product complex for the gas-phase ligand-exchange reaction RhCl(CO)2 + Ga(CH3)3 → Rh(CH3)(CO)2 + Ga(CH3)2Cl, singlet
functional: ωB97X-D3(BJ)
r_Ga–Cl (bond formed during the reaction): 2.36 Å
Ga-Cl MBO (bond formed on reaction): 0.53